Computed values

hexagonal GaN, Sc(Ga)-Mn(Ga) pair, charge +2, spin 1, about Cs symmetry, nucleus: Ga with 4 N at 1.92 to 2.04 Å, 3.18 Å from the atom with the most spin, mean of 2 alike by HSE06 (remark: the isotropic part lacks core polarization) -> principal ⁶⁹Ga hyperfine value (smallest in size) 22.9 MHz, principal ⁶⁹Ga hyperfine value (middle in size) 23.1 MHz, principal ⁶⁹Ga hyperfine value (largest in size) 28.9 MHz
beta-Ga2O3 (C2/m, no. 12), V(O)-V(O) pair, charge +1, spin 1/2, on the O site with 3 Ga at a mean 1.91 Å and the O site with 3 Ga at a mean 1.87 Å, about C1 symmetry, nucleus: Ga with 5 O at 1.91 to 2.04 Å, 3.34 Å from the atom with the most spin by HSE06 (remark: this charge is never the stable one; the isotropic part lacks core polarization) -> principal ⁶⁹Ga hyperfine value (smallest in size) 222 MHz, principal ⁶⁹Ga hyperfine value (middle in size) 222 MHz, principal ⁶⁹Ga hyperfine value (largest in size) 263 MHz
zinc-blende GaAs (F-43m), interstitial Fe, charge +2, spin 2, about C3v symmetry, nucleus: Ga with 4 As at 2.43 to 2.52 Å and 1 Fe at 3.00 Å, 3.0 Å from the atom with the most spin, mean of 3 alike by HSE06 (remark: the isotropic part lacks core polarization) -> principal ⁶⁹Ga hyperfine value (smallest in size) 4.44 MHz, principal ⁶⁹Ga hyperfine value (middle in size) 4.58 MHz, principal ⁶⁹Ga hyperfine value (largest in size) 5.16 MHz